Simulation summary

formula & system & functional & remark & result \\
\hline
hydroxylated m-HfO2(-111) with terminal and bridging OH coverages of 2.3 and 2.3 nm⁻² & N atom (bonded to 2 C and Si, and to Hf of the surface; one of 2 alike) of intact adsorbed SiH2(NEt2)2, surface coverage 0.57 nm⁻² & r2SCAN ΔSCF on r2SCAN+rVV10 geometries & not checked against measurements & core-level N 1s binding-energy shift (relative to N bonded to 2 C and Si in gaseous SiH2(NEt2)2) -0.71 eV; initial-state part of the N 1s shift (relative to N bonded to 2 C and Si in gaseous SiH2(NEt2)2) 0.63 eV; final-state (screening) part of the N 1s shift (relative to N bonded to 2 C and Si in gaseous SiH2(NEt2)2) -1.34 eV \\
dried amorphous SiO2 surface with strained, exposed Si and a free OH density of 1.4 nm⁻² & N atom (in C2H8NSi; bonded to 2 C and Si) of reacted SiH3(NMe2) (split into C2H8NSi (on O) and H (on Si)), surface coverage 0.69 nm⁻² & PBEsol ΔSCF on r2SCAN+rVV10 geometries & not checked against measurements; one small patch, and a learned potential made the glass; the surface is metastable, as it has a lower form; other products may be lower & core-level N 1s binding-energy shift (relative to N bonded to 2 C and Si in gaseous SiH3(NMe2)) -0.06 eV \\
β-Si3N4(0001) surface with 6.0 OH and 6.0 NH groups per nm² & N atom (in C11H24N3Zr; bonded to H, 2 C and Zr) of reacted ZrCp(NMe2)3 (turned into C11H24N3Zr (with H from the slab, on O)), surface coverage 0.67 nm⁻² & r2SCAN ΔSCF on r2SCAN+rVV10 geometries & not checked against measurements; the surface is metastable, as it has a lower form; other products may be lower & core-level N 1s binding-energy shift (relative to N bonded to 2 C and Zr in gaseous ZrCp(NMe2)3, a mean over 3 such atoms) 2.32 eV; initial-state part of the N 1s shift (relative to N bonded to 2 C and Zr in gaseous ZrCp(NMe2)3, a mean over 3 such atoms) 2.50 eV; final-state (screening) part of the N 1s shift (relative to N bonded to 2 C and Zr in gaseous ZrCp(NMe2)3, a mean over 3 such atoms) -0.18 eV \\
Ru(0001) with 1 ML of H in fcc sites & N atom (bonded to 2 C and Si) of intact adsorbed SiH3(NEt2), surface coverage 0.99 nm⁻² & RPBE ΔSCF on r2SCAN+rVV10 geometries & not checked against measurements & core-level N 1s binding-energy shift (relative to N bonded to 2 C and Si in gaseous SiH3(NEt2), after adding the adsorbate-free surface's work function) -0.89 eV \\
bare Ge(100) p(2×2) surface with tilted dimers & N atom (bonded to 2 C and Hf, and to Ge of the surface; one of 2 alike) of intact adsorbed HfCp(NMe2)3, surface coverage 0.78 nm⁻² & PBEsol ΔSCF on r2SCAN+rVV10 geometries & not checked against measurements; partly dissociated, with a bond stretched by over 18% & core-level N 1s binding-energy shift (relative to N bonded to 2 C and Hf in gaseous HfCp(NMe2)3, a mean over 3 such atoms) 0.80 eV \\
bare, unpassivated (0001) surface of the α polymorph of Al2O3 & N atom (bonded to 2 C and Ta) of intact adsorbed Ta(NtBu)(NEt2)3, surface coverage 0.73 nm⁻² & PBEsol ΔSCF on r2SCAN+rVV10 geometries & not checked against measurements; partly dissociated, with a bond stretched by over 18% & core-level N 1s binding-energy shift (relative to N bonded to 2 C and Ta in gaseous Ta(NtBu)(NEt2)3) 0.44 eV \\
AlN & Al-site Zr complexed with Al-site Zr, charge -2, atom: N with 2 Al at 1.78 Å and 2 Zr at 2.10 to 2.26 Å, 2.1 Å from the defect & HSE06 ΔSCF on r2SCAN geometries & such values missed their lab check & core-level N 1s binding-energy shift (relative to the perfect crystal) -2.35 eV \\
SiO2/GaN (polar faces) & N atom (bonded to 4 Ga at 1.86 to 1.99 Å; 3.1 Å from the defect's centre; 1.4 Å into the GaN from the interface at the Ga face (0001) of GaN) at an N vacancy (charge +3; 3.9 Å into the GaN from the interface at the Ga face (0001) of GaN) in a stack & HSE06 ΔSCF & atoms' shifts narrowly missed their lab check; one small model of the interface; an unsure alignment & core-level N 1s binding-energy shift (relative to the mean line inside the GaN without the defect) 1.44 eV \\